Calculated properties

We ran r2SCAN, harmonic on ZnBeIr4Ti2 [R-3m] (element: Zn) and found that its square root of the one-axis MSD of zinc atoms at 298 K calculated with the r²SCAN functional is 0.064 Å.